Computed values

Fe (Im-3m), N migration by the interstitial mechanism, ferromagnetic, at the highest saddle for diffusion in three dimensions, N next to 4 Fe | RPBE | d<sub>min</sub>(N-Fe) 1.80 Å | separation of the nitrogen atom from the closest ideal N-neighboring iron lattice site 1.60 Å | site-to-site distance d for the N jump 1.43 Å